Simulation summary

When monoclinic Lu3Cu2AgO6 (C2/m, no. 12) is calculated with r2SCAN meta-GGA (remark: doubtful), the hole effective mass (harmonic mean over directions) is 4.468 m₀.
When trigonal Li6PN (P-3m1, no. 164) (m/n superlattice, m = 2, n = 2) is calculated with DFT (PBEsol), the hole effective mass (harmonic mean over directions) is 0.597 m₀.
We ran DFT (PBEsol) on rhombohedral ordered Rb0.8Na0.2H (R-3m, no. 166) (remark: doubtful) and found that its hole effective mass (harmonic mean over directions) is 1.458 m₀.
When Be2Zn3Se4Te (R3m) is calculated with r2SCAN+rVV10, the hole effective mass (harmonic mean over directions) is 0.364 m₀.
We ran r2SCAN meta-GGA on monoclinic Sr3PN (Cm, no. 8) and found that its hole effective mass (harmonic mean over directions) is 1.059 m₀ and its highest zone-center phonon frequency of the computed cell is 380.2 cm⁻¹.
We ran MGGAC on cubic B4As3P (P-43m, no. 215) and found that its hole effective mass (harmonic mean over directions) is 0.257 m₀.
When ScSbO4 (Cmmm) is calculated with r2SCAN meta-GGA, the hole effective mass (harmonic mean over directions) is 1.679 m₀.
When monoclinic Zn3Ga3Sb2AsS3 (Cm, no. 8) is calculated with r2SCAN meta-GGA, the hole effective mass (harmonic mean over directions) is 0.169 m₀, the highest zone-center phonon frequency of the computed cell is 311.1 cm⁻¹ and the ΔE_mix vs. R3m ZnGaAsS and R3m ZnGaSbS is 2.988 meV per atom.
We ran TASK on monoclinic Ba2Sb2Se5 (P21/c, no. 14) and found that its hole effective mass (harmonic mean over directions) is 0.673 m₀.
When rhombohedral BAl6P6As (R3m, no. 160) is calculated with HLE16, the hole effective mass (harmonic mean over directions) is 0.454 m₀.
When rhombohedral Sb2S2Se (R-3m, no. 166) is calculated with PBEsol+D3(BJ), the hole effective mass (harmonic mean over directions) is 0.479 m₀.
When rhombohedral ordered PbGeS1.5Se0.5 (R-3m, no. 166) is calculated with r2SCAN meta-GGA (remark: doubtful: the gap is so narrow that the bands may be inverted), the hole effective mass (harmonic mean over directions) is 0.086 m₀.
When tetragonal LiLa2AuO2Se2 (P-4m2, no. 115) is calculated with r2SCAN meta-GGA, the hole effective mass (harmonic mean over directions) is 0.555 m₀.
We ran r2SCAN meta-GGA on Sn2GeSiO8 (C2/m) and found that its hole effective mass (harmonic mean over directions) is 1.393 m₀.
When RbSc2Cl7 (Cmmm) is calculated with DFT (PBEsol) (remark: doubtful), the hole effective mass (harmonic mean over directions) is 2.028 m₀.
We ran rVV10 on rhombohedral Ca2GeI6 (R-3m, no. 166) (remark: doubtful) and found that its hole effective mass (harmonic mean over directions) is 2.246 m₀.